Simulation summary

Q: What does MACE-MPA-0 (machine-learned potential) give for GaCuAsBr in No. 24?
A: The lowest optical phonon frequency at Γ (imaginary shown as negative) is 15.54 1/cm.

Task: estimate the DFT (PBEsol) result for LuScO3 in No. 156 (+2.4% isotropic strain within the (0001) plane).
Answer: lowest optical phonon frequency at Γ (imaginary shown as negative) 150.0 1/cm, average electronic part of the relative permittivity 4.802, directionally averaged long-wavelength refractive index 2.191 and birefringence (n_e − n_o) -0.041

Q: What does DFT (r2SCAN) give for RbLaS2 in R-3m (+1.2% biaxial strain in the (10-10) plane)?
A: The lowest optical phonon frequency at Γ (imaginary shown as negative) is 64.80 1/cm, the average electronic part of the relative permittivity is 4.268 and the directionally averaged long-wavelength refractive index is 2.066.

Task: estimate the DFT (PBE) result for B2 RuSi (under +3.6% shear between [001] and [110]).
Answer: lowest optical phonon frequency at Γ (imaginary shown as negative) 179.9 1/cm